LiAl (Fd-3m), migration of a lattice Al atom into a neighboring V_Al site, jump vector (-0.25, 0.25, 0.25) in fractional coordinates, jump length 2.75 Å; LAK + a wind-force scattering model (remark: the same calculation in r2SCAN missed its lab check; may be far off, as the crystal has few carriers); electron-wind parameter K = ρZ_wind for I ∥ jump vector, counted negative when the wind drives the atom along the electron flow: -350 μΩ cm
CuAl (C2/m), jump of one host Al atom into a neighboring Al vacancy, 2.9 Å jump with fractional vector 0.25, 0, 0.01, from the 4i Al site whose nearest neighbor is Cu at 2.50 Å to an equivalent one, cell with β = 125°; RPBE + a wind-force scattering model (remark: the same calculation in r2SCAN missed its lab check); electron-wind parameter K = ρZ_wind for I ∥ jump vector, counted negative when the wind drives the atom along the electron flow: -67 μΩ cm
Ru (P63/mmc), jump of one solute Rh atom into a neighboring Ru vacancy, 2.7 Å jump with fractional vector 1, 1, 0; RPBE + a wind-force scattering model (remark: the same calculation in r2SCAN missed its lab check; the calculated sign isn't robust; its sign is often wrong in transition metals); electron-wind parameter K = ρZ_wind for I ∥ jump vector, counted negative when the wind drives the atom along the electron flow: 13 μΩ cm
Mo (Im-3m), migration of a substitutional Ag impurity atom into a neighboring V_Mo, jump vector (0.5, 0.5, 0.5) in fractional coordinates, jump length 2.73 Å; PBEsol + a wind-force scattering model (remark: the same calculation in r2SCAN missed its lab check; its sign is often wrong in transition metals); electron-wind parameter K = ρZ_wind for I ∥ jump vector, counted negative when the wind drives the atom along the electron flow: -49 μΩ cm
ZrSi (Cmcm), migration of a lattice Zr atom into a neighboring V_Zr site, jump vector (-0.5, -0.21, -0.5) in fractional coordinates, jump length 3.38 Å; LAK + a wind-force scattering model (remark: the same calculation in r2SCAN missed its lab check; its sign is often wrong in transition metals); electron-wind parameter K = ρZ_wind for I ∥ jump vector, counted negative when the wind drives the atom along the electron flow: 159 μΩ cm
Al3Ta (I4/mmm), migration of a lattice Al atom into a neighboring V_Al site, diffusion step of 2.71 Å between crystallographically equivalent Al sites, Wyckoff position 4d, displacement -0.5, -0.5, 0 in lattice coordinates, Strukturbericht D0_22; LAK + a wind-force scattering model (remark: the same calculation in r2SCAN missed its lab check; may be far off, as the crystal has few carriers; its sign is often wrong in transition metals); electron-wind parameter K = ρZ_wind for I ∥ jump vector, counted negative when the wind drives the atom along the electron flow: -74 μΩ cm
Ta (Im-3m), jump of one solute Sb atom into a neighboring Ta vacancy, 2.86 Å jump with fractional vector 0.5, 0.5, 0.5; r2SCAN + a wind-force scattering model (remark: this method missed its lab check; its sign is often wrong in transition metals); electron-wind parameter K = ρZ_wind for I ∥ jump vector, counted negative when the wind drives the atom along the electron flow: 109 μΩ cm
HfSi (Pnma), migration of a lattice Si atom into a neighboring V_Si site, jump vector (0.5, 0, -0.22) in fractional coordinates, jump length 3.63 Å; r2SCAN + a wind-force scattering model (remark: this method missed its lab check; its sign is often wrong in transition metals); electron-wind parameter K = ρZ_wind for I ∥ jump vector, counted negative when the wind drives the atom along the electron flow: 107 μΩ cm; wind effective valence times resistivity, K, for current flow parallel to a (negative sign for a wind force along the electron flow): 51 μΩ cm